Calculated properties

PBE+rVV10L predicts that the (100) surface of FeNiGeSi (space group P21) (4.5 Å film) (remark: doubtful: it includes the strain energy of another functional's geometry) has a surface energy of 1.49 J/m².

WC gives Fe2Co(100) (space group Fmmm, no. 69) (7.1-Å-thick slab) (remark: doubtful: it includes the strain energy of another functional's geometry) a surface energy of 2.89 J/m².